- orthorhombic Ta2NbC3 (space group Cmmm, no. 65): r²SCAN electronic density of states near the Fermi level (within about 0.4 eV) 0.302 states/eV per atom, energy relative to the ordered Cmcm structure 0.326 meV atom⁻¹
- monoclinic C10H10Fe (space group P2_1/c, no. 14): r2SCAN+D3(BJ) volume per atom 8.8 A^3/atom
- orthorhombic Y4PtGa3 (space group Imm2, no. 44): PBEsol heat of formation -0.82 eV per atom
- Rh7Sn3 (space group C2/m), at 3 GPa: r²SCAN volume per atom 15.3 A^3/atom
- monoclinic MoSeTe (space group Cm, no. 8), under biaxial strain of -0.5% in the (100) plane: LDA hole effective mass mh* harmonically averaged over directions 1.149 m₀, E_strain 0.674 meV atom⁻¹, average in-plane stress (tensile positive) -0.983 GPa
- monoclinic C2HgN2Te2 (space group C2/m, no. 12): TASK calculated Eg^dir 2.337 eV
- beta-lead monoxide (space group Pbcm, no. 57), P = 0.5 GPa: r2SCAN+D3(BJ) (remark: doubtful) hole effective mass mh* harmonically averaged over directions 2.212 m₀
- triclinic Na4Li4HfTiO8 (space group P-1, no. 2): HLE16 calculated E_gap 2.66 eV